{"formula": "Zr5Mo", "sg": "C2/m", "case": "+2.4% biaxial strain in the (001) plane, other dimensions held", "xc": "GGA-PBEsol", "DOS within ~0.2 eV of EF [states/eV per atom]": 1.369, "energy relative to the unstrained structure [meV/atom]": 17.50, "mean in-plane stress (negative in compression) [GPa]": 5.301}
{"formula": "Mn6N", "sg": "P-31m, No. 162", "case": "(0001)-plane biaxial strain: -1.6%", "xc": "HSE", "DOS within ~0.2 eV of EF [states/eV per atom]": 0.612, "energy relative to the unstrained structure [meV/atom]": 7.329, "mean in-plane stress (negative in compression) [GPa]": -8.415}
{"formula": "MoNiAl2", "sg": "Fm-3m", "case": "+1% biaxial strain in the (001) plane", "xc": "HSE", "DOS within ~0.2 eV of EF [states/eV per atom]": 0.665, "Fermi velocity averaged over the Fermi surface [10⁵ m/s]": 5.175, "mean in-plane stress (negative in compression) [GPa]": 2.548}
{"formula": "CSi2", "sg": "C2/m, No. 12", "xc": "HLE17", "DOS within ~0.2 eV of EF [states/eV per atom]": 0.080}
{"formula": "SrLa2AlC", "sg": "P4/mmm", "case": "on the lattice of SrLa2AlO", "xc": "r²SCAN", "DOS within ~0.2 eV of EF [states/eV per atom]": 0.971, "polarization-averaged intraband plasma energy [eV]": 3.556, "bare in-plane plasma frequency ωp,ab [eV]": 3.676, "intraband plasma frequency ωp (E ∥ c) [eV]": 3.304, "direction-averaged ρλ [10⁻¹⁶ Ω m²]": 15.34, "resistivity–mean free path product in the basal plane [10⁻¹⁶ Ω m²]": 14.65}
{"formula": "Zr2CO", "sg": "R-3m, No. 166", "case": "2 GPa", "xc": "HSE", "DOS within ~0.2 eV of EF [states/eV per atom]": 0.232, "Fermi velocity averaged over the Fermi surface [10⁵ m/s]": 7.579}
{"formula": "PtFe2", "sg": "Fm-3m", "xc": "r²SCAN", "DOS within ~0.2 eV of EF [states/eV per atom]": 0.755, "Fermi velocity averaged over the Fermi surface [10⁵ m/s]": 3.419, "near-EF spin polarization [%]": -68.90, "maximum local spin moment [μB]": 3.390}
{"formula": "Al3RhIr2", "sg": "Cmmm, No. 65", "case": "(001)-plane biaxial strain: +1%", "xc": "HSE", "DOS within ~0.2 eV of EF [states/eV per atom]": 0.172, "energy relative to the unstrained structure [meV/atom]": 3.746, "mean in-plane stress (negative in compression) [GPa]": 4.433}
{"formula": "Al2LaMg", "sg": "P4/mmm, No. 123", "xc": "DFT-LDA", "DOS within ~0.2 eV of EF [states/eV per atom]": 0.476}
{"formula": "AlAgIrZr", "sg": "F-43m, No. 216", "xc": "HSE12s", "DOS within ~0.2 eV of EF [states/eV per atom]": 0.601, "Fermi velocity averaged over the Fermi surface [10⁵ m/s]": 4.304}
{"formula": "Ga2Au2MgSr", "sg": "P-3m1, No. 164", "xc": "LDA (VWN)", "DOS within ~0.2 eV of EF [states/eV per atom]": 0.354}
{"formula": "VSi2", "sg": "Fddd, No. 70", "case": "(100)-plane biaxial strain: -1%", "xc": "GGA-PBEsol", "DOS within ~0.2 eV of EF [states/eV per atom]": 0.502, "energy relative to the unstrained structure [meV/atom]": 3.568, "mean in-plane stress (negative in compression) [GPa]": -4.699}
{"formula": "ZnCuMo", "sg": "P4mm, No. 99", "xc": "r2SCAN+SOC", "DOS within ~0.2 eV of EF [states/eV per atom]": 0.497}
{"formula": "Y2La3Mg", "sg": "P4/mmm, No. 123", "xc": "r²SCAN", "remark": "doubtful: it relaxed to a cell whose proportions differ from the given one's by over 8%", "DOS within ~0.2 eV of EF [states/eV per atom]": 1.409, "G_Hill [GPa]": 14.39, "modulus of elasticity (Hill average) [GPa]": 37.53, "C11 [GPa]": 52.84, "C12 [GPa]": 12.04, "C13 [GPa]": 30.40}
{"formula": "base-centered orthorhombic (BCO) TiNi", "case": "(001)-plane biaxial strain: -0.5%", "xc": "r²SCAN", "DOS within ~0.2 eV of EF [states/eV per atom]": 0.488, "Fermi velocity averaged over the Fermi surface [10⁵ m/s]": 2.675, "energy relative to the unstrained structure [meV/atom]": 0.332, "mean in-plane stress (negative in compression) [GPa]": -0.950}
{"formula": "Sn2NiSrGe", "sg": "I4mm, No. 107", "xc": "GGA-PBEsol", "DOS within ~0.2 eV of EF [states/eV per atom]": 0.300, "G_Hill [GPa]": 35.59, "modulus of elasticity (Hill average) [GPa]": 91.52, "C11 [GPa]": 115.1, "C12 [GPa]": 46.63, "C13 [GPa]": 49.84}